Computed values

| Crystal | Case | Functional | Sb-O distance at the transition state (a bond that the reaction forms) [Å] | H-O distance at the transition state (a bond that the reaction forms) [Å] | H-Br distance at the transition state (a bond that the reaction forms) [Å] | O-H distance at the transition state (a bond that the reaction breaks, shorter of two) [Å] | O-H distance at the transition state (a bond that the reaction breaks, longer of two) [Å] | Sb-Br distance at the transition state (a bond that the reaction breaks) [Å] |
|---|---|---|---|---|---|---|---|---|
| hydroxylated α-cristobalite SiO2(101) with 4.9 single silanols per nm² | reaction O-SbBr2* + H2O → O-SbBr(OH)* + HBr (co-reactant's ligand exchange; following O-H* + SbBr3 → O-SbBr2* + HBr; the grafted Sb is bonded to one O of the surface), surface supercell of 1.63 nm² | r2SCAN+rVV10 | 1.96 | 1.00 | 1.51 | 1.51 | 1.67 | 3.20 |